Calculated properties

compound; theory; remark; result
a-SiO₂-Al₂O₃-P₂O₅ (molar ratio 67.5:25.2:7.3); r2SCAN+rVV10; "a learned potential made the glass; this method failed its lab check; its conductivities tend to be low"; "Allen-Feldman thermal conductivity at room temperature 0.959 W/m·K; thermal diffusivity a (T = 300 K) 0.505 mm²/s"
a-Si₀.₆₇B₀.₁₉Al₀.₀₈Ca₀.₀₆O₀.₆₄N₀.₇₈; r2SCAN+rVV10; a learned potential made the glass; "longitudinal sound velocity 8.25 km s⁻¹; transverse sound velocity vt 4.71 km s⁻¹"
a-Si₀.₈₆Zr₀.₁₄O₀.₅₁N₀.₉₉; r2SCAN+rVV10; a learned potential made the glass; "Cahill-Pohl minimum thermal conductivity at room temperature 1.4 W/m·K; Cahill–Pohl κ_min in the high-temperature limit 1.9 W/m·K; longitudinal sound velocity 8.37 km s⁻¹; transverse sound velocity vt 4.70 km s⁻¹"
amorphous W37Mo26Fe20Si17; r²SCAN; "a learned potential made the glass; some cells are partly ordered"; "harmonic cV at 100 K 0.136 J g⁻¹ K⁻¹; harmonic cV at 150 K 0.174 J g⁻¹ K⁻¹; harmonic cV at 200 K 0.193 J g⁻¹ K⁻¹; harmonic cV at 250 K 0.205 J g⁻¹ K⁻¹; harmonic cV at room temperature 0.211 J g⁻¹ K⁻¹; harmonic cV at 400 K 0.219 J g⁻¹ K⁻¹"